DFT results

According to r2SCAN, the Al_Hf–N_O pair in m-hafnium oxide has a binding energy Eb for Al_Hf^-1 + N_O^+4 → (Al_Hf–N_O)^+3 (positive if bound) of 3.02 eV and a binding energy Eb for Al_Hf^-1 + N_O^-1 → (Al_Hf–N_O)^-2 (positive if bound) of -0.33 eV.